{"formula": "BeCdHg2Zn4Se4Te4", "sg": "Fmm2", "xc": "DFT (PBEsol)", "energy of mixing from CdHgZn2Se2Te2 and BeHgZn2Se2Te2 in the Pmm2 structure [meV/atom]": 3.611}